DFT results

Formula & Space group & System & Functional & Remark & Surface formation energy [J m-2] \\
\hline
RbBi2 & Fd-3m & (210) surface & r²SCAN+rVV10 & - & 0.36 \\
Ti5VC5 (010) & C2/m & - & r2SCAN & - & 1.65 \\
CaCu2O2 (010) & Pnma & - & r2SCAN & may be polar & 1.02 \\
LiGaGeO4 & Imma & (001) surface & r2SCAN & - & 1.25 \\
NdHfSbO6 (11-22) & P312 & - & r2SCAN & - & 1.18 \\
AlI2Cl5 & Pmn21 & (021) surface & r²SCAN+rVV10 & - & 0.09 \\
Hf6Zr3N (130) & Cmc2_1 & - & r2SCAN & - & 1.89 \\
SrCeO3 (100) & Pnma & - & r2SCAN & - & 0.96 \\
Rb2NiAuO4 (010) & Amm2 & - & r2SCAN & - & 0.24 \\
Pm3CO2 & C2/c & (131) surface & r2SCAN & - & 0.99 \\
Lu3Cu4Si4 (114) & Immm & - & r2SCAN & - & 1.66 \\
Sm2Cu2Cd (201) & P4/mbm & - & r2SCAN & - & 1.03 \\
Ag2Ga2TeSe3 (101) & C2 & - & r²SCAN+rVV10 & - & 0.47 \\
YTa2N4 (100) & Pnma & - & r2SCAN & - & 1.63 \\
double perovskite Sr2YTaO6 (11-1) & - & - & r2SCAN & - & 1.21 \\
Ag2InBSe4 (102) & I-4 & - & r2SCAN & - & 0.32 \\
Ba2GeTe2Se2 & P21/m & (10-1) surface & r²SCAN+rVV10 & - & 0.35 \\
T2-MgAl2C2 & P-3m1 & (10-11) surface & r2SCAN & - & 1.60 \\
Be2InSbN4 (230) & Pmn2_1 & - & r2SCAN & - & 1.23 \\
ilmenite-type ZnTiO3 (0001) & - & - & r²SCAN+rVV10 & - & 0.95 \\
NdAg8Zn4 (112) & I4/mmm & - & r2SCAN & - & 1.10 \\
MgSi23 & Pm-3n & (210) surface & r2SCAN & perhaps lowered by a distortion & 1.09 \\
AgIn3As2Te2 (001) & P-4m2 & - & r2SCAN & - & 0.21 \\
Dy3TlS (110) & Pnma & - & r²SCAN+rVV10 & - & 1.27 \\
Mn2Fe5Al (10-17) & R-3m & - & r2SCAN & - & 1.96 \\
magnetoplumbite-type BaGa12O19 (10-12) & - & - & r²SCAN+rVV10 & - & 1.72 \\
HfSeS (10-13) & P3m1 & - & r²SCAN+rVV10 & - & 0.54 \\
Ni2FeSbO6 (10-17) & R3 & - & r²SCAN+U & may be polar & 1.50 \\
WFeB & Pnma & (210) surface & r2SCAN & - & 3.10 \\
TaRu2 (100) & Pnma & - & r²SCAN+rVV10 & - & 3.39 \\
Mg2AuTaO6 (12-1) & P2_1/m & - & r2SCAN & - & 0.85 \\
Zr6NiGa2 (10-11) & P-62m & - & r2SCAN & - & 1.89 \\